Relaxed structures from a DFT study of these cases:
- Mo(CO)6 adsorbed on hydroxylated wurtzite ZnO(0001), with 5.6 bridging OH per nm²
- the reaction Mo(CO)6 → MoC6O6* (in which the surface's O-H bond parts) on hydroxylated wurtzite ZnO(0001), with 5.6 bridging OH per nm²
- the reaction Mo(CO)6 → Mo(CO)5* + CO on hydroxylated wurtzite ZnO(0001), with 5.6 bridging OH per nm²

They can include metastable forms and reference structures, such as a clean host or a free molecule. Learned potentials proposed many of the starting structures, and made any amorphous part.

A slab (C6H12MoO60Zn48), relaxed in r2SCAN+rVV10 with the first 54 atoms held:
127
Lattice="11.174 0 0 -5.587 9.677 0 0 0 32.5" pbc="T T F"
H 0.863 1.576 6
H 6.45 1.576 6
H 0.863 4.802 6
H 6.45 4.802 6
H 0.863 8.027 6
H 6.45 8.027 6
O 0.86 1.577 6.964
O 6.447 1.577 6.964
O 3.672 3.197 6.997
O 9.259 3.197 6.997
O 0.86 4.803 6.964
O 6.447 4.803 6.964
O -1.915 6.423 6.997
O 3.672 6.423 6.997
O 0.86 8.028 6.964
O 6.447 8.029 6.964
O -1.915 9.648 6.997
O 3.672 9.648 6.997
Zn 4.475 1.585 7.592
Zn 10.062 1.585 7.592
Zn 1.898 3.19 7.626
Zn 7.486 3.19 7.626
Zn -1.112 4.81 7.592
Zn 4.475 4.81 7.592
Zn -3.688 6.416 7.626
Zn 1.898 6.416 7.626
Zn -1.112 8.036 7.592
Zn 4.475 8.036 7.592
Zn -3.688 9.642 7.626
Zn 1.898 9.642 7.626
O 4.606 1.587 9.586
O 10.193 1.587 9.586
O 1.752 3.179 9.559
O 7.339 3.179 9.559
O -0.981 4.812 9.586
O 4.606 4.812 9.586
O 1.752 6.405 9.559
O 7.339 6.405 9.559
O -0.981 8.038 9.586
O 4.606 8.038 9.586
O -3.836 9.63 9.559
O 1.752 9.63 9.559
Zn 3.638 3.2 10.166
Zn 9.225 3.2 10.166
Zn -1.949 6.425 10.166
Zn 3.638 6.425 10.166
Zn -1.949 9.651 10.166
Zn 3.638 9.651 10.166
Zn 0.864 1.565 10.272
Zn 6.451 1.565 10.272
Zn 0.864 4.791 10.272
Zn 6.451 4.79 10.272
Zn 0.864 8.016 10.272
Zn 6.451 8.016 10.272
O 3.619 3.183 12.126
O 9.214 3.187 12.131
O -2.001 6.437 12.112
O 3.606 6.438 12.144
O -1.997 9.655 12.11
O 0.847 1.581 12.229
O 6.477 1.589 12.242
O 0.896 4.786 12.216
O 6.476 4.806 12.215
O 0.903 8.011 12.231
O 6.419 7.978 12.215
O 3.584 9.659 12.201
Zn 4.562 1.57 12.719
Zn -1.027 4.827 12.674
Zn 4.569 4.814 12.699
Zn -1.026 8.038 12.665
Zn 10.138 1.601 12.805
Zn 4.548 8.034 12.8
Zn -3.834 9.6 12.829
Zn 1.811 3.175 12.895
Zn 7.408 3.223 12.92
Zn 1.801 6.383 12.933
Zn 1.737 9.638 12.946
Zn 7.38 6.406 12.955
O 4.538 4.792 14.616
O -1.014 4.917 14.578
O -0.997 8.118 14.575
O 4.564 1.507 14.66
O 10.141 1.613 14.801
O 4.501 8.087 14.779
O -3.887 9.54 14.768
O 1.863 3.138 14.895
O 7.479 3.273 14.89
O 1.803 6.314 14.936
O 7.437 6.394 14.929
O 1.667 9.648 15.04
Zn 9.178 0.02 15.226
Zn 3.764 3.163 15.347
Zn -1.838 6.499 15.344
Zn -2.004 9.627 15.251
Zn 0.872 1.512 15.409
Zn 3.716 6.38 15.436
Zn 6.365 1.734 15.455
Zn -1.808 3.337 15.48
Zn 0.743 4.7 15.461
Zn 0.729 7.89 15.488
Zn 6.3 4.797 15.585
Zn 6.337 7.909 15.624
O 5.348 3.095 16.648
O 5.314 6.249 16.685
O -0.43 3.872 16.851
O -0.589 7.046 16.856
O -1.939 9.299 17.249
H -1.455 8.435 17.349
O 0.663 1.28 17.356
H -0.088 3.133 17.377
O 8.058 2.142 17.515
H -0.333 6.38 17.504
O 2.449 7.469 17.455
O -4.589 8.765 17.453
H -2.887 9.134 17.483
H 5.304 3.027 17.606
H 5.353 6.43 17.629
C 0.298 0.124 17.778
C 3.08 8.261 18.04
C 8.667 1.352 18.117
Mo 4.063 9.61 19.114
C 5.126 8.056 19.975
C -0.514 1.368 20.24
O 5.706 7.153 20.366
C 2.585 9.513 20.495
O 0.033 2.177 20.828
O 1.74 9.462 21.269

A slab (C6H12MoO60Zn48), relaxed in r2SCAN+rVV10 with the first 54 atoms held:
127
Lattice="11.174 0 0 -5.587 9.677 0 0 0 32.5" pbc="T T F"
H 0.863 1.576 6
H 6.45 1.576 6
H 0.863 4.802 6
H 6.45 4.802 6
H 0.863 8.027 6
H 6.45 8.027 6
O 0.86 1.577 6.964
O 6.447 1.577 6.964
O 3.672 3.197 6.997
O 9.259 3.197 6.997
O 0.86 4.803 6.964
O 6.447 4.803 6.964
O -1.915 6.423 6.997
O 3.672 6.423 6.997
O 0.86 8.028 6.964
O 6.447 8.029 6.964
O -1.915 9.648 6.997
O 3.672 9.648 6.997
Zn 4.475 1.585 7.592
Zn 10.062 1.585 7.592
Zn 1.898 3.19 7.626
Zn 7.486 3.19 7.626
Zn -1.112 4.81 7.592
Zn 4.475 4.81 7.592
Zn -3.688 6.416 7.626
Zn 1.898 6.416 7.626
Zn -1.112 8.036 7.592
Zn 4.475 8.036 7.592
Zn -3.688 9.642 7.626
Zn 1.898 9.642 7.626
O 4.606 1.587 9.586
O 10.193 1.587 9.586
O 1.752 3.179 9.559
O 7.339 3.179 9.559
O -0.981 4.812 9.586
O 4.606 4.812 9.586
O 1.752 6.405 9.559
O 7.339 6.405 9.559
O -0.981 8.038 9.586
O 4.606 8.038 9.586
O -3.836 9.63 9.559
O 1.752 9.63 9.559
Zn 3.638 3.2 10.166
Zn 9.225 3.2 10.166
Zn -1.949 6.425 10.166
Zn 3.638 6.425 10.166
Zn -1.949 9.651 10.166
Zn 3.638 9.651 10.166
Zn 0.864 1.565 10.272
Zn 6.451 1.565 10.272
Zn 0.864 4.791 10.272
Zn 6.451 4.79 10.272
Zn 0.864 8.016 10.272
Zn 6.451 8.016 10.272
O 3.624 3.16 12.121
O 9.207 3.217 12.126
O -1.998 6.429 12.141
O 3.582 6.415 12.13
O -1.999 9.624 12.133
O 3.582 9.666 12.132
O 0.872 1.548 12.217
O 6.483 1.597 12.231
O 0.891 4.781 12.24
O 6.458 4.806 12.207
O 6.436 8.042 12.217
O 0.891 8.028 12.26
Zn 4.571 1.544 12.716
Zn 10.143 1.594 12.721
Zn -1.026 4.824 12.727
Zn 4.554 4.798 12.687
Zn -1.032 8.034 12.742
Zn 4.533 8.044 12.702
Zn 1.812 3.137 12.883
Zn 7.401 3.225 12.917
Zn 1.79 6.393 12.937
Zn 7.334 6.427 12.899
Zn 1.789 9.67 12.944
Zn -3.807 9.627 12.958
O 4.6 1.456 14.647
O 10.113 1.632 14.648
O 4.502 4.778 14.606
O 4.424 8.054 14.625
O -1.001 4.894 14.675
O -1.009 8.003 14.694
O 1.887 3.06 14.86
O 7.458 3.306 14.889
O 7.275 6.449 14.87
O -3.811 9.6 14.938
O 7.36 0.047 14.985
O 1.777 6.332 14.996
Zn 3.774 3.108 15.304
Zn -2.017 6.434 15.253
Zn 9.291 0.023 15.378
Zn -1.819 3.258 15.412
Zn 0.814 4.635 15.4
Zn 3.724 6.393 15.353
Zn 0.828 8.023 15.403
Zn -1.92 9.589 15.419
Zn 6.373 1.737 15.46
Zn 0.702 1.539 15.591
Zn 6.252 4.834 15.568
Zn 6.194 8.043 15.569
O 5.359 3.175 16.612
O -0.081 3.277 16.649
O 5.297 6.423 16.687
O 5.286 9.673 16.695
O 4.412 0.145 17.272
O -1.707 6.407 17.292
O 0.243 8.103 17.311
H -0.974 7.097 17.407
H 5.244 3.029 17.556
H -0.224 3.386 17.594
H 5.085 6.475 17.624
H 5.159 9.644 17.647
O 8.421 2.772 17.697
C -0.105 9.303 17.723
H -2.423 6.653 17.886
C 7.797 1.936 18.218
O 3.332 8 18.488
C 2.585 8.821 18.798
Mo 6.813 0.565 19.305
C 5.323 1.911 19.662
O 4.477 2.675 19.81
C 0.258 8.872 20.513
C 7.912 1.195 20.874
O -0.282 8.108 21.169
O 8.54 1.546 21.77

A slab (C6H12MoO60Zn48), relaxed in r2SCAN+rVV10 with the first 54 atoms held:
127
Lattice="11.174 0 0 -5.587 9.677 0 0 0 32.5" pbc="T T F"
H 0.863 1.576 6
H 6.45 1.576 6
H 0.863 4.802 6
H 6.45 4.802 6
H 0.863 8.027 6
H 6.45 8.027 6
O 0.86 1.577 6.964
O 6.447 1.577 6.964
O 3.672 3.197 6.997
O 9.259 3.197 6.997
O 0.86 4.803 6.964
O 6.447 4.803 6.964
O -1.915 6.423 6.997
O 3.672 6.423 6.997
O 0.86 8.028 6.964
O 6.447 8.029 6.964
O -1.915 9.648 6.997
O 3.672 9.648 6.997
Zn 4.475 1.585 7.592
Zn 10.062 1.585 7.592
Zn 1.898 3.19 7.626
Zn 7.486 3.19 7.626
Zn -1.112 4.81 7.592
Zn 4.475 4.81 7.592
Zn -3.688 6.416 7.626
Zn 1.898 6.416 7.626
Zn -1.112 8.036 7.592
Zn 4.475 8.036 7.592
Zn -3.688 9.642 7.626
Zn 1.898 9.642 7.626
O 4.606 1.587 9.586
O 10.193 1.587 9.586
O 1.752 3.179 9.559
O 7.339 3.179 9.559
O -0.981 4.812 9.586
O 4.606 4.812 9.586
O 1.752 6.405 9.559
O 7.339 6.405 9.559
O -0.981 8.038 9.586
O 4.606 8.038 9.586
O -3.836 9.63 9.559
O 1.752 9.63 9.559
Zn 3.638 3.2 10.166
Zn 9.225 3.2 10.166
Zn -1.949 6.425 10.166
Zn 3.638 6.425 10.166
Zn -1.949 9.651 10.166
Zn 3.638 9.651 10.166
Zn 0.864 1.565 10.272
Zn 6.451 1.565 10.272
Zn 0.864 4.791 10.272
Zn 6.451 4.79 10.272
Zn 0.864 8.016 10.272
Zn 6.451 8.016 10.272
O 3.61 3.176 12.126
O 9.223 3.201 12.142
O 3.603 6.422 12.123
O -1.98 9.619 12.146
O 3.597 9.658 12.121
O 0.84 1.563 12.218
O 6.484 1.621 12.22
O 0.881 4.763 12.233
O 6.467 4.82 12.212
O -1.992 6.435 12.153
O 6.423 8.012 12.21
O 0.896 8.019 12.252
Zn 4.577 1.568 12.683
Zn -1.029 4.823 12.734
Zn 4.561 4.809 12.696
Zn 10.122 1.564 12.802
Zn -1.007 8.019 12.756
Zn 4.528 8.05 12.76
Zn 7.394 0.002 12.91
Zn 1.801 3.133 12.902
Zn 7.412 3.242 12.909
Zn 1.808 6.37 12.899
Zn 7.345 6.432 12.938
Zn -3.843 9.621 12.871
O 4.596 1.503 14.632
O 4.513 4.787 14.614
O 10.057 1.551 14.737
O -1.011 4.902 14.688
O -0.955 8.03 14.749
O 4.437 8.061 14.676
O -3.831 9.594 14.828
O 7.324 0.088 14.881
O 1.864 3.036 14.892
O 7.467 3.342 14.893
O 1.801 6.269 14.91
O 7.327 6.466 14.916
Zn -1.965 9.619 15.147
Zn 3.76 3.142 15.317
Zn -1.967 6.456 15.328
Zn 0.939 8.015 15.317
Zn 6.399 1.757 15.377
Zn -1.816 3.237 15.395
Zn 0.807 4.635 15.408
Zn 3.716 6.406 15.388
Zn 0.693 1.504 15.593
Zn 6.256 4.854 15.586
Zn 6.22 8.043 15.602
Zn 3.655 9.615 15.618
O 5.359 3.157 16.613
O -0.157 3.32 16.677
O 5.291 6.376 16.712
O 5.533 9.648 16.74
O -1.543 6.842 17.322
O 0.844 7.888 17.285
O 3.811 0.46 17.359
O 2.793 8.929 17.382
H -0.651 7.281 17.469
H 5.31 3.024 17.567
H -0.248 3.364 17.633
H 5.144 6.388 17.663
H 5.356 9.617 17.685
C 1.616 8.798 17.825
O 8.185 2.634 17.932
C 4.724 0.577 18.083
H -1.723 6.282 18.082
C 7.432 1.919 18.445
Mo 6.274 0.521 19.338
C -0.227 8.534 20.1
O -0.719 7.552 20.43
C 7.914 0.075 20.513
C 5.451 1.844 20.639
O 3.255 9.457 21.109
O 4.98 2.616 21.35

A slab (C6H12MoO60Zn48), relaxed in r2SCAN+rVV10 with the first 54 atoms held:
127
Lattice="11.174 0 0 -5.587 9.677 0 0 0 32.5" pbc="T T F"
H 0.863 1.576 6
H 6.45 1.576 6
H 0.863 4.802 6
H 6.45 4.802 6
H 0.863 8.027 6
H 6.45 8.027 6
O 0.86 1.577 6.964
O 6.447 1.577 6.964
O 3.672 3.197 6.997
O 9.259 3.197 6.997
O 0.86 4.803 6.964
O 6.447 4.803 6.964
O -1.915 6.423 6.997
O 3.672 6.423 6.997
O 0.86 8.028 6.964
O 6.447 8.029 6.964
O -1.915 9.648 6.997
O 3.672 9.648 6.997
Zn 4.475 1.585 7.592
Zn 10.062 1.585 7.592
Zn 1.898 3.19 7.626
Zn 7.486 3.19 7.626
Zn -1.112 4.81 7.592
Zn 4.475 4.81 7.592
Zn -3.688 6.416 7.626
Zn 1.898 6.416 7.626
Zn -1.112 8.036 7.592
Zn 4.475 8.036 7.592
Zn -3.688 9.642 7.626
Zn 1.898 9.642 7.626
O 4.606 1.587 9.586
O 10.193 1.587 9.586
O 1.752 3.179 9.559
O 7.339 3.179 9.559
O -0.981 4.812 9.586
O 4.606 4.812 9.586
O 1.752 6.405 9.559
O 7.339 6.405 9.559
O -0.981 8.038 9.586
O 4.606 8.038 9.586
O -3.836 9.63 9.559
O 1.752 9.63 9.559
Zn 3.638 3.2 10.166
Zn 9.225 3.2 10.166
Zn -1.949 6.425 10.166
Zn 3.638 6.425 10.166
Zn -1.949 9.651 10.166
Zn 3.638 9.651 10.166
Zn 0.864 1.565 10.272
Zn 6.451 1.565 10.272
Zn 0.864 4.791 10.272
Zn 6.451 4.79 10.272
Zn 0.864 8.016 10.272
Zn 6.451 8.016 10.272
O 3.623 3.17 12.122
O 9.213 3.218 12.138
O -2.002 6.426 12.13
O 3.584 6.399 12.134
O -2.016 9.659 12.124
O 3.583 9.66 12.146
O 0.848 1.592 12.195
O 6.489 1.581 12.247
O 0.886 4.788 12.24
O 6.475 4.817 12.226
O 0.91 8.023 12.243
O 6.428 7.979 12.207
Zn -1.025 8.041 12.64
Zn 4.574 1.57 12.723
Zn -1.025 4.837 12.733
Zn 4.565 4.793 12.709
Zn 4.53 8.028 12.712
Zn 10.14 1.59 12.757
Zn -3.885 9.627 12.84
Zn 1.814 3.15 12.906
Zn 7.403 3.223 12.912
Zn 1.793 6.39 12.945
Zn 7.373 6.421 12.982
Zn 1.789 9.643 12.977
O 4.533 4.747 14.631
O 4.432 8.018 14.636
O -1.015 8.117 14.561
O 4.598 1.483 14.675
O 10.131 1.614 14.686
O -1 4.935 14.686
O -3.972 9.596 14.777
O 1.88 3.096 14.87
O 7.478 3.285 14.904
O 1.779 6.338 15.001
O 7.412 6.452 14.975
O 1.749 9.652 15.042
Zn -2.088 9.636 15.091
Zn -1.796 3.267 15.349
Zn 3.721 6.361 15.347
Zn 6.397 1.713 15.448
Zn 3.754 3.109 15.407
Zn 0.806 4.641 15.404
Zn -1.85 6.545 15.383
Zn 3.72 9.673 15.384
Zn 0.726 7.974 15.453
Zn 6.288 4.84 15.584
Zn 6.213 8.029 15.581
Zn 0.765 1.532 15.709
O 5.418 3.144 16.642
O -0.187 3.313 16.682
O 5.286 6.386 16.693
O 5.285 9.618 16.724
O -0.557 7.224 16.905
O -2.235 9.249 17.114
O 2.495 1.577 17.32
H -1.55 8.596 17.419
H 5.314 3.035 17.592
H -0.2 3.34 17.643
H 5.177 6.343 17.648
H -0.266 6.681 17.645
H 5.192 9.592 17.68
C 3.22 0.749 17.878
O 6.923 0.727 17.985
C 6.01 0.811 18.696
O 4.119 4.067 19.63
C 4.194 2.922 19.685
Mo 4.328 0.888 19.8
C -1.141 8.539 20.008
O -1.04 7.403 20.144
C 2.433 0.843 20.604
O 1.345 0.802 20.953
C 5.315 1.087 21.566
O 5.878 1.206 22.557

A slab (C6H12MoO60Zn48), relaxed in r2SCAN+rVV10 with the first 54 atoms held:
127
Lattice="11.174 0 0 -5.587 9.677 0 0 0 32.5" pbc="T T F"
H 0.863 1.576 6
H 6.45 1.576 6
H 0.863 4.802 6
H 6.45 4.802 6
H 0.863 8.027 6
H 6.45 8.027 6
O 0.86 1.577 6.964
O 6.447 1.577 6.964
O 3.672 3.197 6.997
O 9.259 3.197 6.997
O 0.86 4.803 6.964
O 6.447 4.803 6.964
O -1.915 6.423 6.997
O 3.672 6.423 6.997
O 0.86 8.028 6.964
O 6.447 8.029 6.964
O -1.915 9.648 6.997
O 3.672 9.648 6.997
Zn 4.475 1.585 7.592
Zn 10.062 1.585 7.592
Zn 1.898 3.19 7.626
Zn 7.486 3.19 7.626
Zn -1.112 4.81 7.592
Zn 4.475 4.81 7.592
Zn -3.688 6.416 7.626
Zn 1.898 6.416 7.626
Zn -1.112 8.036 7.592
Zn 4.475 8.036 7.592
Zn -3.688 9.642 7.626
Zn 1.898 9.642 7.626
O 4.606 1.587 9.586
O 10.193 1.587 9.586
O 1.752 3.179 9.559
O 7.339 3.179 9.559
O -0.981 4.812 9.586
O 4.606 4.812 9.586
O 1.752 6.405 9.559
O 7.339 6.405 9.559
O -0.981 8.038 9.586
O 4.606 8.038 9.586
O -3.836 9.63 9.559
O 1.752 9.63 9.559
Zn 3.638 3.2 10.166
Zn 9.225 3.2 10.166
Zn -1.949 6.425 10.166
Zn 3.638 6.425 10.166
Zn -1.949 9.651 10.166
Zn 3.638 9.651 10.166
Zn 0.864 1.565 10.272
Zn 6.451 1.565 10.272
Zn 0.864 4.791 10.272
Zn 6.451 4.79 10.272
Zn 0.864 8.016 10.272
Zn 6.451 8.016 10.272
O 3.619 3.184 12.126
O 9.214 3.187 12.131
O -2.001 6.437 12.112
O 3.607 6.438 12.143
O -1.997 9.655 12.11
O 0.847 1.581 12.228
O 6.477 1.589 12.241
O 0.896 4.786 12.216
O 6.477 4.807 12.214
O 0.903 8.012 12.23
O 6.42 7.978 12.215
O 3.585 9.66 12.201
Zn 4.562 1.57 12.719
Zn -1.028 4.828 12.676
Zn 4.57 4.814 12.698
Zn -1.026 8.038 12.667
Zn 10.138 1.602 12.806
Zn 4.549 8.034 12.799
Zn -3.834 9.601 12.83
Zn 1.811 3.175 12.896
Zn 7.409 3.224 12.92
Zn 1.8 6.383 12.931
Zn 1.737 9.639 12.946
Zn 7.381 6.406 12.957
O 4.54 4.791 14.615
O -1.014 4.918 14.58
O -0.996 8.118 14.576
O 4.564 1.506 14.66
O 10.142 1.614 14.801
O 4.502 8.087 14.778
O -3.887 9.541 14.77
O 1.863 3.138 14.895
O 7.48 3.274 14.889
O 1.802 6.313 14.933
O 7.438 6.395 14.931
O 1.668 9.65 15.038
Zn 9.179 0.02 15.225
Zn 3.765 3.163 15.346
Zn -1.837 6.5 15.349
Zn -2.003 9.627 15.253
Zn 0.872 1.513 15.413
Zn 3.716 6.379 15.432
Zn 6.366 1.735 15.452
Zn -1.807 3.338 15.482
Zn 0.744 4.701 15.463
Zn 0.731 7.891 15.489
Zn 6.301 4.797 15.586
Zn 6.337 7.91 15.627
O 5.349 3.096 16.647
O 5.312 6.248 16.685
O -0.428 3.873 16.852
O -0.587 7.054 16.859
O -1.94 9.305 17.251
O 0.656 1.281 17.359
H -0.087 3.135 17.38
O 2.442 7.464 17.437
H -1.451 8.445 17.356
O 8.071 2.16 17.518
H -0.328 6.396 17.516
O -4.592 8.767 17.455
H -2.887 9.137 17.487
H 5.303 3.029 17.605
H 5.349 6.427 17.629
C 0.292 0.124 17.78
C 3.074 8.259 18.019
C 8.671 1.36 18.116
Mo 4.049 9.6 19.105
C 5.101 8.033 19.956
C -0.538 1.334 20.272
O 5.673 7.121 20.339
C 2.539 9.481 20.448
O 0.002 2.124 20.89
O 1.662 9.41 21.185

A slab (C6H12MoO60Zn48), relaxed in r2SCAN+rVV10 with the first 54 atoms held:
127
Lattice="11.174 0 0 -5.587 9.677 0 0 0 32.5" pbc="T T F"
H 0.863 1.576 6
H 6.45 1.576 6
H 0.863 4.802 6
H 6.45 4.802 6
H 0.863 8.027 6
H 6.45 8.027 6
O 0.86 1.577 6.964
O 6.447 1.577 6.964
O 3.672 3.197 6.997
O 9.259 3.197 6.997
O 0.86 4.803 6.964
O 6.447 4.803 6.964
O -1.915 6.423 6.997
O 3.672 6.423 6.997
O 0.86 8.028 6.964
O 6.447 8.029 6.964
O -1.915 9.648 6.997
O 3.672 9.648 6.997
Zn 4.475 1.585 7.592
Zn 10.062 1.585 7.592
Zn 1.898 3.19 7.626
Zn 7.486 3.19 7.626
Zn -1.112 4.81 7.592
Zn 4.475 4.81 7.592
Zn -3.688 6.416 7.626
Zn 1.898 6.416 7.626
Zn -1.112 8.036 7.592
Zn 4.475 8.036 7.592
Zn -3.688 9.642 7.626
Zn 1.898 9.642 7.626
O 4.606 1.587 9.586
O 10.193 1.587 9.586
O 1.752 3.179 9.559
O 7.339 3.179 9.559
O -0.981 4.812 9.586
O 4.606 4.812 9.586
O 1.752 6.405 9.559
O 7.339 6.405 9.559
O -0.981 8.038 9.586
O 4.606 8.038 9.586
O -3.836 9.63 9.559
O 1.752 9.63 9.559
Zn 3.638 3.2 10.166
Zn 9.225 3.2 10.166
Zn -1.949 6.425 10.166
Zn 3.638 6.425 10.166
Zn -1.949 9.651 10.166
Zn 3.638 9.651 10.166
Zn 0.864 1.565 10.272
Zn 6.451 1.565 10.272
Zn 0.864 4.791 10.272
Zn 6.451 4.79 10.272
Zn 0.864 8.016 10.272
Zn 6.451 8.016 10.272
O 3.58 3.193 12.13
O 9.171 3.192 12.125
O -2.003 6.42 12.125
O 3.579 6.418 12.131
O -2.007 9.645 12.126
O 3.581 9.644 12.126
O 0.889 1.575 12.231
O 6.472 1.574 12.23
O 0.89 4.801 12.229
O 6.471 4.801 12.229
O 0.889 8.026 12.231
O 6.472 8.027 12.23
Zn 4.555 1.579 12.677
Zn 10.145 1.578 12.675
Zn -1.028 4.806 12.669
Zn 4.555 4.806 12.679
Zn -1.029 8.034 12.675
Zn 4.555 8.032 12.676
Zn 7.368 3.188 12.95
Zn 1.777 3.188 12.963
Zn 1.776 6.414 12.963
Zn 7.368 6.413 12.95
Zn -3.806 9.639 12.959
Zn 1.781 9.64 12.959
O 4.532 1.578 14.605
O 10.125 1.573 14.6
O -1.046 4.805 14.594
O 4.535 4.805 14.61
O -1.05 8.036 14.6
O 4.531 8.03 14.604
O 1.79 3.191 14.975
O 7.392 3.192 14.952
O 1.789 6.414 14.976
O 7.391 6.413 14.953
O -3.79 9.637 14.968
O 1.797 9.645 14.967
Zn 3.716 3.19 15.297
Zn 9.305 3.191 15.295
Zn -1.87 6.418 15.295
Zn 3.715 6.419 15.297
Zn -1.875 9.643 15.316
Zn 3.713 9.643 15.317
Zn 0.674 1.569 15.572
Zn 6.268 1.583 15.559
Zn 0.669 4.803 15.566
Zn 6.274 4.803 15.568
Zn 0.672 8.038 15.574
Zn 6.266 8.023 15.561
O -0.334 3.194 16.705
O 5.305 3.194 16.691
O -0.336 6.417 16.706
O 5.304 6.416 16.692
O -0.314 9.64 16.701
O 5.272 9.644 16.701
H -0.56 3.174 17.638
H 5.244 3.163 17.649
H -0.564 6.443 17.639
H 5.243 6.451 17.65
H -0.448 9.638 17.652
H 5.138 9.646 17.653
O 2.447 2.26 17.897
O 2.444 7.358 17.896
C 2.386 3.227 18.5
C 2.385 6.391 18.499
O -0.863 4.804 19.675
C 0.278 4.806 19.732
Mo 2.328 4.809 19.831
O 5.522 4.809 19.849
C 4.379 4.81 19.851
C 2.285 3.4 21.313
C 2.283 6.222 21.31
O 2.262 2.634 22.16
O 2.26 6.99 22.154

A slab (C6H12MoO60Zn48), relaxed in r2SCAN+rVV10 with the first 54 atoms held:
127
Lattice="11.174 0 0 -5.587 9.677 0 0 0 32.5" pbc="T T F"
H 0.863 1.576 6
H 6.45 1.576 6
H 0.863 4.802 6
H 6.45 4.802 6
H 0.863 8.027 6
H 6.45 8.027 6
O 0.86 1.577 6.964
O 6.447 1.577 6.964
O 3.672 3.197 6.997
O 9.259 3.197 6.997
O 0.86 4.803 6.964
O 6.447 4.803 6.964
O -1.915 6.423 6.997
O 3.672 6.423 6.997
O 0.86 8.028 6.964
O 6.447 8.029 6.964
O -1.915 9.648 6.997
O 3.672 9.648 6.997
Zn 4.475 1.585 7.592
Zn 10.062 1.585 7.592
Zn 1.898 3.19 7.626
Zn 7.486 3.19 7.626
Zn -1.112 4.81 7.592
Zn 4.475 4.81 7.592
Zn -3.688 6.416 7.626
Zn 1.898 6.416 7.626
Zn -1.112 8.036 7.592
Zn 4.475 8.036 7.592
Zn -3.688 9.642 7.626
Zn 1.898 9.642 7.626
O 4.606 1.587 9.586
O 10.193 1.587 9.586
O 1.752 3.179 9.559
O 7.339 3.179 9.559
O -0.981 4.812 9.586
O 4.606 4.812 9.586
O 1.752 6.405 9.559
O 7.339 6.405 9.559
O -0.981 8.038 9.586
O 4.606 8.038 9.586
O -3.836 9.63 9.559
O 1.752 9.63 9.559
Zn 3.638 3.2 10.166
Zn 9.225 3.2 10.166
Zn -1.949 6.425 10.166
Zn 3.638 6.425 10.166
Zn -1.949 9.651 10.166
Zn 3.638 9.651 10.166
Zn 0.864 1.565 10.272
Zn 6.451 1.565 10.272
Zn 0.864 4.791 10.272
Zn 6.451 4.79 10.272
Zn 0.864 8.016 10.272
Zn 6.451 8.016 10.272
O 3.584 3.191 12.125
O 9.167 3.193 12.131
O -2.007 6.418 12.131
O 3.584 6.42 12.125
O -2.006 9.644 12.126
O 3.581 9.644 12.126
O 0.885 1.574 12.23
O 6.476 1.574 12.23
O 0.884 4.801 12.228
O 6.477 4.8 12.229
O 0.885 8.027 12.23
O 6.477 8.027 12.231
Zn 4.559 1.578 12.676
Zn 10.143 1.579 12.677
Zn -1.031 4.806 12.679
Zn 4.559 4.806 12.669
Zn -1.032 8.033 12.677
Zn 4.559 8.034 12.675
Zn 1.782 3.188 12.95
Zn 7.363 3.188 12.963
Zn 1.782 6.414 12.95
Zn 7.363 6.413 12.963
Zn -3.806 9.64 12.96
Zn 1.781 9.638 12.959
O 4.539 1.573 14.601
O 10.119 1.577 14.605
O -1.052 4.804 14.611
O 4.542 4.804 14.593
O -1.056 8.03 14.605
O 4.539 8.035 14.6
O 1.806 3.193 14.952
O 7.377 3.191 14.975
O 1.805 6.413 14.952
O 7.377 6.413 14.975
O -3.79 9.646 14.968
O 1.798 9.636 14.967
Zn 3.719 3.191 15.296
Zn 9.303 3.188 15.296
Zn -1.872 6.419 15.296
Zn 3.719 6.418 15.295
Zn -1.874 9.643 15.317
Zn 3.713 9.642 15.318
Zn 0.681 1.584 15.561
Zn 6.262 1.568 15.572
Zn 0.689 4.803 15.569
Zn 6.256 4.803 15.566
Zn 0.68 8.023 15.561
Zn 6.261 8.037 15.574
O -0.279 3.191 16.691
O 5.253 3.196 16.706
O -0.279 6.415 16.691
O 5.253 6.414 16.707
O -0.313 9.644 16.701
O 5.272 9.639 16.702
H -0.337 3.153 17.649
H 5.026 3.181 17.64
H 5.026 6.436 17.64
H -0.336 6.451 17.649
H -0.446 9.649 17.653
H 5.136 9.634 17.653
O 8.035 2.255 17.894
O -3.141 7.354 17.894
C 7.982 3.223 18.496
C -3.194 6.387 18.497
O 4.744 4.804 19.692
C 5.886 4.804 19.745
C -1.187 4.81 19.833
O -0.044 4.813 19.822
Mo 7.936 4.805 19.828
C 7.914 3.39 21.306
C -3.268 6.218 21.308
O 7.909 2.617 22.147
O -3.281 6.989 22.15
